## As5Te7I (space group Cm), electrons
r2SCAN + SOC results
remark: The undoped crystal's own electrons and holes change the coefficient by 10 μV/K or more up to 10¹⁹ per cm³ at 600 K and up to 10²⁰ at 900 K, and the second set's often at heavier doping and lower temperature too. Those values hang on the gap, and on giving electrons and holes the same relaxation time. r2SCAN usually makes a gap too narrow. HSE06 gives these bands a gap of 0.57 eV
Seebeck coefficient at 300 K (doping 1e+18 per cm³): -468 μV/K
Seebeck coefficient at 300 K (doping 1e+19 per cm³): -274 μV/K
Seebeck coefficient at 300 K (doping 1e+20 per cm³): -104 μV/K
Seebeck coefficient at 300 K (doping 1e+21 per cm³): -30 μV/K

## LaBiO₄ (space group C2/c), conduction electrons
r2SCAN + SOC results
Seebeck coefficient at 300 K (doping 1e+18 per cm³): -390 μV/K
Seebeck coefficient at 300 K (doping 1e+19 per cm³): -201 μV/K
Seebeck coefficient at 300 K (doping 1e+20 per cm³): -65 μV/K

## AgCuS (space group Cmcm), holes
HSE06 + SOC results
Seebeck coefficient at 300 K (doping 1e+18 per cm³): 448 μV/K
Seebeck coefficient at 300 K (doping 1e+19 per cm³): 254 μV/K
Seebeck coefficient at 300 K (doping 1e+20 per cm³): 94 μV/K
Seebeck coefficient at 300 K (doping 1e+21 per cm³): 49 μV/K

## Zn₄Te₃Se (space group P-43m), positive charge carriers (holes)
HSE06 + SOC results
Seebeck coefficient at 300 K (doping 1e+18 per cm³): 460 μV/K
Seebeck coefficient at 300 K (doping 1e+19 per cm³): 266 μV/K
Seebeck coefficient at 300 K (doping 1e+20 per cm³): 103 μV/K
Seebeck coefficient at 300 K (doping 1e+21 per cm³): 30 μV/K

## La3AgSnS7 (space group P63), holes
r2SCAN + SOC results
Seebeck coefficient at 300 K (doping 1e+18 per cm³): 577 μV/K
Seebeck coefficient at 300 K (doping 1e+19 per cm³): 381 μV/K
Seebeck coefficient at 300 K (doping 1e+20 per cm³): 199 μV/K
Seebeck coefficient at 300 K (doping 1e+21 per cm³): 62 μV/K

## GaGeSe (space group R-3m), electrons
r2SCAN + SOC results
remark: The undoped crystal's own electrons and holes change the coefficient by 10 μV/K or more up to 10¹⁸ per cm³ at 900 K, and the second set's often at heavier doping and lower temperature too. Those values hang on the gap, and on giving electrons and holes the same relaxation time. r2SCAN usually makes a gap too narrow. HSE06 gives these bands a gap of 0.98 eV
Seebeck coefficient at 300 K (doping 1e+18 per cm³): -211 μV/K
Seebeck coefficient at 300 K (doping 1e+19 per cm³): -72 μV/K
Seebeck coefficient at 300 K (doping 1e+20 per cm³): -73 μV/K

## SrCaMgAs₂ (space group Cmc2₁), conduction electrons
r2SCAN + SOC results
Seebeck coefficient at 300 K (doping 1e+18 per cm³): -396 μV/K
Seebeck coefficient at 300 K (doping 1e+19 per cm³): -206 μV/K
Seebeck coefficient at 300 K (doping 1e+20 per cm³): -65 μV/K

## half-Heusler YNiBi (space group F-43m), positive charge carriers (holes)
r2SCAN + SOC results
remark: The undoped crystal's own electrons and holes change the coefficient by 10 μV/K or more up to 10¹⁸ per cm³ at 300 K, up to 10¹⁹ at 600 K and up to 10²⁰ at 900 K, and the second set's often at heavier doping and lower temperature too. Those values, of which some even have their sign reversed, hang on the gap, and on giving electrons and holes the same relaxation time. HSE06 gives these bands a gap of 0.17 eV
Seebeck coefficient at 300 K (doping 1e+18 per cm³): 298 μV/K
Seebeck coefficient at 300 K (doping 1e+19 per cm³): 240 μV/K
Seebeck coefficient at 300 K (doping 1e+20 per cm³): 87 μV/K
Seebeck coefficient at 300 K (doping 1e+21 per cm³): 26 μV/K